Simulation summary

Calculations on the (012) surface of NiHfP (Pnma) with PET-MAD yield an E_TS for NH₃ dissociation (relaxed and evaluated with an ML potential) of -0.93 eV, a machine learning force field (MLFF) energy of nondissociative NH₃ adsorption at MLFF-relaxed geometries of -1.57 eV and a co-adsorption energy of neighbouring NH₃ fragments from a machine-learning interatomic potential at its own optimised geometries of -2.27 eV.

With PET-MAD, we obtain for the (001) surface of ZrHoSb (I4/mmm) an E_TS for NH₃ dissociation (relaxed and evaluated with an ML potential) of 0.31 eV, a machine learning force field (MLFF) energy of nondissociative NH₃ adsorption at MLFF-relaxed geometries of -0.99 eV and a co-adsorption energy of neighbouring NH₃ fragments from a machine-learning interatomic potential at its own optimised geometries of -1.55 eV.

With PET-MAD, we obtain for the (101̄0) surface of Ag₃CuNa₂ (P6₃/mmc) an E_TS for NH₃ dissociation (relaxed and evaluated with an ML potential) of 0.87 eV, a machine learning force field (MLFF) energy of nondissociative NH₃ adsorption at MLFF-relaxed geometries of -0.57 eV and a co-adsorption energy of neighbouring NH₃ fragments from a machine-learning interatomic potential at its own optimised geometries of -0.12 eV.

Calculations on the (001) surface of NiTmBN (P4/nmm) with PET-MAD yield an E_TS for NH₃ dissociation (relaxed and evaluated with an ML potential) of 0.29 eV, a machine learning force field (MLFF) energy of nondissociative NH₃ adsorption at MLFF-relaxed geometries of -0.67 eV and a co-adsorption energy of neighbouring NH₃ fragments from a machine-learning interatomic potential at its own optimised geometries of 0.23 eV.